Calculated properties

| compound | symmetry | case | functional | remark | result |
|---|---|---|---|---|---|
| Mo6Fe5BeB6 | P21/m | double counting: fixed, bands: r2scan, kelvin: 600 | r²SCAN+DMFT at 600 K with a fixed double counting, paramagnetic | - | paramagnet's gap by DMFT 0.0 eV; paramagnet's largest lasting local moment along one axis by DMFT 0.90 μB; largest instantaneous local moment along one axis by DMFT 1.91 μB |
| GaTi3O6 | Pm | - | r²SCAN+U | - | volume 12 Å³/atom |
| NiPd2Ag | P4/mmm | - | r²SCAN | - | density 10.86 g/cm³; energy above competing phases 28 meV/atom; cohesive energy 3.95 eV/atom; states at Fermi level 0.61 per eV per atom |
| Li4Ga3AlGe4 | P-4m2 | - | r²SCAN | - | bulk modulus 59 GPa |
| SrIr2O5 | P42/mnm | - | r²SCAN | the magnetic order is undecided | largest atomic moment 0.36 μB; magnetisation 0.19 T; size of the spin polarisation at Fermi level 15 %; lead of parallel spins over the best other order 2 meV per magnetic atom |
| TbZrVO6 | C2 | - | r²SCAN | - | density 6.22 g/cm³; energy above competing phases 56 meV/atom |
| Li4OF2 | R-3m | - | HSE | - | computed band gap 6.5 eV |
| Co4NiIr5 | P2/m | - | r²SCAN | - | magnetisation 0.93 T; size of the spin polarisation at Fermi level 37 %; lead of parallel spins over the best other order 10.4 meV per magnetic atom |
| PbRu2O6 | P-31m | - | HSE | - | magnetic moment 0.0 μB/atom |
| BeSiAsP | Cc | - | r²SCAN | - | magnetic moment 0.0 μB/atom |
| InSnGeN3 | Pna21 | NM calculation | r²SCAN+rVV10 | - | formation energy -0.1 eV/atom |
| Hf2TiN4 | P4122 | - | r²SCAN | - | density 8.84 g/cm³; energy above competing phases 71 meV/atom; cohesive energy 6.97 eV/atom |
| Cd3MnFe7GaS16 | C2 | - | r²SCAN | - | density 3.63 g/cm³; energy above competing phases 44 meV/atom; cohesive energy 3.81 eV/atom |
| Cu4SnTe4 | C2/m | - | r²SCAN+rVV10 | - | formation energy -0.1 eV/atom |
| CsKCoH3 | P3m1 | - | r²SCAN | - | volume 26 Å³/atom |
| Cu2RuO5 | P2/m | - | r²SCAN | - | formation energy -0.8 eV/atom |
| CuPt-type PtAg | - | - | r²SCAN | - | density 15.70 g/cm³; cohesive energy 4.36 eV/atom; states at Fermi level 0.385 per eV per atom |
| Fe5N | P2/m | - | r²SCAN | - | volume 11 Å³/atom |
| NaBaCr2F9 | P21/c | - | r²SCAN+U | - | shear modulus 24 GPa; Young's modulus 64 GPa |
| AcFe2Ge2 | C2/m | - | r²SCAN+DMFT at 600 K with a fixed double counting, paramagnetic | - | paramagnet's gap by DMFT 0.0 eV; largest instantaneous local moment along one axis by DMFT 2.10 μB; paramagnet's largest lasting local moment along one axis by DMFT 1.12 μB |
| Fe5GeSi4 | P-3m1 | - | PBEsol+DMFT at 600 K with a fixed double counting, paramagnetic | - | paramagnet's gap by DMFT 0.0 eV; mass enhancement by DMFT 1.78; electronic heat capacity coefficient γ by DMFT, per formula unit 15.7 mJ/(mol K²); largest instantaneous local moment along one axis by DMFT 1.75 μB; paramagnet's largest lasting local moment along one axis by DMFT 0.61 μB |
| Li6Ni2CuN3 | P-31m | - | r²SCAN | - | formation energy -0.4 eV/atom |
| SrMo2O5 | P-1 | - | r²SCAN | - | density 5.29 g/cm³; energy above competing phases 50 meV/atom; cohesive energy 5.86 eV/atom |
| Cu2SeO6 | C2/m | - | r²SCAN+rVV10 | - | density 4.55 g/cm³; energy above competing phases 92 meV/atom; cohesive energy 3.71 eV/atom |
| GeF4 | I-43m | (211) facet | r²SCAN | - | surface energy 0.1 J/m2 |
| Cu4SnO4 | P2/c | - | r²SCAN+rVV10 | - | computed band gap 0.7 eV |
| Ca3Y3Ni4Al6O24 | R-3c | (11-20) facet | r²SCAN | - | surface energy 1.5 J/m2 |
| Sc6Ge | C2/m | - | r²SCAN | - | volume 23 Å³/atom |
| CaAlSn5 | R-3m | - | r²SCAN | - | volume 31 Å³/atom |
| CdGeN2 | P41212 | - | r²SCAN+rVV10 | - | computed band gap 1.3 eV |
| MgCdSi | P63mc | - | r²SCAN | - | magnetic moment 0.0 μB/atom |
| FeSi3 | Cmcm | - | r²SCAN | - | magnetic moment 0.0 μB/atom |